PtNiCu6 (C2/m), (010) surface, 7.3 Å film by SOGGA (remark: doubtful) => density of states within about 0.2 eV of the Fermi level 0.536 states/eV per atom